GGA-PBEsol predicts that LiBaAlF6 [P312] has a frequency of the lowest Γ-point optical mode (negative values denote imaginary frequencies) of 70.24 cm-1, a mean high-frequency relative permittivity of 2.111, a direction-averaged n(0) of 1.453 and a ne − no of 0.020.
GGA-PBEsol predicts that CuAgAs₂O₄ [No. 1] has a static dielectric constant ε0 of 9.4.
PET-MAD-S 1.6 (machine-learned potential) gives AuIn₈ [No. 139] (remark: without LO-TO splitting) a top zone-centre optical mode of 112 cm-1.
HISS predicts that an Au substitutional on Pt (site 1 of 3) in Pt₃Ni₂CuAl₉ [No. 156] (1 in 9) has a DOS within ~0.4 eV of EF of 0.151 states/eV per atom.
GGA-PBEsol gives a (001) film of Ba2CoN2 (about 13 Å thick (on the ordered crystal's own axes)) a vacuum work function of 1.45 eV.
r²SCAN gives the (101̄0) surface of La₄AuAg₂Ga [No. 166] (7.6 Å film) a DOS within ~0.2 eV of EF of 0.941 states/eV per atom.
GGA-PBEsol gives the (100) surface of β-BFO (5.5 Å film) (remark: not the ground state) a net spin moment of 0.75 μ_B/atom.
r²SCAN predicts that an Al substitutional on Tl in Sr₂TlSbO₆ [No. 148] (1 in 4) has a substitution energy E_sub of -5.97 eV.